Simulation summary

## TaW₂ (#139)
GGA-PBEsol results
E_f: -0.11 eV per atom

## CaPb₃ (#221)
GGA-PBEsol results
E_f: -0.36 eV per atom

## VRuSi (#216)
GGA-PBEsol results
E_f: -0.25 eV per atom

## W₃Nb (#221)
r²SCAN results
E_f: 0.55 eV per atom

## Ca₄SO₃ (#221)
GGA-PBEsol results
E_f: -2.61 eV per atom

## NbW2 (P-3m1)
PET-OMAD-S (machine-learned potential) results
E_f: -0.04 eV per atom

## Au₂PdIn (#156)
r²SCAN results
E_f: -0.14 eV per atom

## ScAl₂N₃ (#156)
LDA results
E_f: -1.75 eV per atom

## CsAu₃Te₂ (#164)
GGA-PBEsol results
E_f: -0.30 eV per atom

## wurtzite AlP
GGA-PBEsol results
E_f: -0.58 eV per atom
measured: AlP (F-43m): formation enthalpy -39.3 kcal/mol (298 K)

## ZrHf₂C₃ (#164)
PET-MAD-S 1.6 (machine-learned potential) results
E_f: -1.10 eV per atom

## NiAs-type PdSb
GGA-PBEsol results
E_f: -0.45 eV per atom